Within PET-OMat-S (machine-learned potential), the ordered Al₀.₅Ga₀.₅As(110) surface in P4/mmm (10.7 Å thick film) is found to have a surface energy σ of 0.3 J/m2. the CaCd₂C₃N₆(010) surface in C2/m (5.3 Å thick film) was studied in DFT-PBEsol, where its surface energy σ equals 0.5 J/m2. Within DFT-PBE, the (100) surface of Bi2O2S in I4/mmm (3.8 Å film) (remark: doubtful: it includes the strain energy of another functional's geometry) is found to have a surface energy σ of 0.3 J/m2. Within PET-OMAD-S (machine-learned potential), the HfMoSi(100) surface in Pnma (10.4 Å thick film) is found to have a surface energy σ of 3.0 J/m2. Within PBEsol+D3(BJ), the Au₃CuSn₄(100) surface in C2/m (5.4 Å thick film) (remark: doubtful: it includes the strain energy of another functional's geometry) is found to have a surface energy σ of 1.6 J/m2. Within DFT-PBEsol, the (100) surface of TaNbO5 in Pmn21 (9.6 Å film) is found to have a surface energy σ of 0.8 J/m2. Within DFT-PBEsol, the Zn₃S₂Se(010) surface in Imm2 (11.6 Å thick film) is found to have a surface energy σ of 0.5 J/m2. the rock salt NaCl(110) surface in Fm-3m (21.8 Å thick film) was studied in DFT-PBEsol, where its surface energy σ equals 0.4 J/m2. In experiments on NaCl (Fm-3m), the surface energy is 0.3 J/m² (single crystal). Within MACE-MPA-0 (machine-learned potential), the MnVO₄(100) surface in Cmmm (12.6 Å thick film) is found to have a surface energy σ of 0.8 J/m2. the Ir₃Rh(100) surface in I4/mmm (5.7 Å thick film) was studied in SevenNet-l3i5 (machine-learned potential), where its surface energy σ equals 2.3 J/m2. Within DFT-r2SCAN, the (110) surface of Heusler MnNi2Sb in Fm-3m (8.4 Å film) (remark: doubtful: it includes the strain energy of another functional's geometry) is found to have a surface energy σ of 1.0 J/m2. the FeAs₄(001) surface in C2/c (8.9 Å thick film) was studied in DFT-PBE (remark: doubtful: it includes the strain energy of another functional's geometry), where its surface energy σ equals 0.6 J/m2.